DFT results

When V_Si near the fully strained Si<sub>0.5</sub>Ge<sub>0.5</sub>/Si(001) heterointerface (2.1 Å into the Si0.5Ge0.5 from interface 1, at a site bonded to 2 Ge + 2 Si, Fermi level at the VBM of Si0.5Ge0.5, against Si) is calculated with HISS (remark: one site in one model; not checked against measurements), the formation energy of the -1 charge state is 4.45 eV and the formation energy of the -2 charge state is 5.16 eV. We ran DD-PBE0 on F interstitial in 2:1:1 (In:Ga:Zn) amorphous In-Ga-Zn oxide (fluoride when the charge is -1, with F bonds of 2.15 Å to In, 2.23 Å to Zn and 2.24 Å to a second In, Fermi level at the CB minimum, μ_F taken from ½F<sub>2</sub>) (remark: a learned potential made the glass; not checked against measurements; one site in one model) and found that its energy required to form the defect in charge state -1 is -3.38 eV. We ran optB88-vdW//rev-vdW-DF2 on SiI<sub>2</sub>OCH(CH<sub>3</sub>)<sub>2</sub>(ads) on Si-terminated TiSi<sub>2</sub>(111), C54 phase (remark: the same calculation in rev-vdW-DF2 missed its lab check) and found that its formation energy, gas references CH<sub>4</sub>, H<sub>2</sub>O, SiH<sub>4</sub>, HI and H<sub>2</sub> is -1.75 eV. We ran r²SCAN+rVV10//rev-vdW-DF2 on (CH3)3CN adsorbed on N-terminated ε-TaN(10-11) (remark: the same calculation in rev-vdW-DF2 missed its lab check) and found that its formation energy referenced to gas-phase CH<sub>4</sub>, NH<sub>3</sub> and H<sub>2</sub> is 0.74 eV. When atomic oxygen adsorbed on iridium (111) with CH preadsorbed at 5.8 per nm² (periodic surface cell of 1.03 square nanometres) is calculated with r²SCAN+rVV10//rev-vdW-DF2 (remark: the same calculation in rev-vdW-DF2 missed its lab check on clean surfaces), the formation energy relative to H<sub>2</sub>O(g) and H<sub>2</sub>(g) is 0.94 eV and the ΔE<sub>ads</sub> relative to the clean surface (positive = weaker adsorption) is 0.51 eV. When the CHCHCHCHCHC/Ni(111) adsorption system is calculated with optB88-vdW//rev-vdW-DF2 (remark: the same calculation in rev-vdW-DF2 missed its lab check), the formation energy relative to CH<sub>4</sub>(g) and H<sub>2</sub>(g) is 6.12 eV. When adsorbed Ti(HI)(NH)I<sub>2</sub> on N/Ti-terminated TiN(100) is calculated with optB88-vdW//rev-vdW-DF2 (remark: the same calculation in rev-vdW-DF2 missed its lab check; some starts fell apart, so it may be short-lived), the energy of formation from Ti(s), HI(g), NH<sub>3</sub>(g) and H<sub>2</sub>(g) is -5.97 eV. When adsorbed SiCHCH<sub>2</sub> on Al-terminated θ-CuAl<sub>2</sub>(001) is calculated with RPBE//rev-vdW-DF2 (remark: the same calculation in rev-vdW-DF2 missed its lab check), the formation energy referenced to gas-phase CH<sub>4</sub>, SiH<sub>4</sub> and H<sub>2</sub> is 2.46 eV. When PH2 adsorbed on Al-terminated RuAl(100) is calculated with optB88-vdW//rev-vdW-DF2 (remark: the same calculation in rev-vdW-DF2 missed its lab check), the formation energy relative to PH<sub>3</sub>(g) and H<sub>2</sub>(g) is -1.05 eV. We ran optB88-vdW//rev-vdW-DF2 on adsorbed Al(CH<sub>3</sub>)Cl on Al/Rh-terminated RhAl(110) (remark: the same calculation in rev-vdW-DF2 missed its lab check) and found that its energy of formation from Al(s), CH<sub>4</sub>(g), HCl(g) and H<sub>2</sub>(g) is -2.34 eV. When the O-site N dopant in low-density a-InGaZnO<sub>4</sub> (5.53 g/cc) (O site, originally CN = 3 with r(O–Zn) = 1.84, 1.87 Å and r(O–In) = 2.11 Å, E<sub>C</sub> − E<sub>F</sub> = 0, w.r.t. ½N<sub>2</sub> and ½O<sub>2</sub>) is calculated with r²SCAN (remark: a learned potential made the glass; not checked against measurements, and a related check on crystals missed; a single hole may be bound too weakly; one site in one model; may include the glass's own relaxation), the energy required to form the defect in charge state 0 is 4.33 eV. We ran optB88-vdW//rev-vdW-DF2 on Ru(cyclo[CH2CHCHCHCHCH])(C6H6) adsorbed on Ru(10-11) (remark: the same calculation in rev-vdW-DF2 missed its lab check) and found that its E<sub>form</sub> (ref. Ru(s), CH<sub>4</sub>(g), H<sub>2</sub>(g)) is 9.08 eV.